Computed values

A pair made of gold at a substitutional site and interstitial sodium in diamond cubic elemental silicon [Fd-3m] (charge -1, spin 1/2, about C1 symmetry, nucleus: Au with 4 Si at 2.33 to 2.50 Å and 1 Na at 2.57 Å, part of the defect, 2.5 Å from the atom with the most spin) was studied in HSE (remark: transition-metal guests' couplings missed their lab check; the orbital term is left out, and may be large), where its ¹⁹⁷Au isotropic hyperfine coupling constant equals -20.0 MHz and its dipolar part T of the ¹⁹⁷Au hyperfine coupling (A∥ = a_iso + 2T) equals 17.0 MHz.